DFT results

PET-OMat-S (machine-learned potential) gives CrMn2AuN in P4/mmm a bulk modulus of 136 GPa.
MS-B86bl gives Ta3Sb4 in I4/mmm a density of states within about 0.2 eV of the Fermi level of 0.438 states/eV per atom.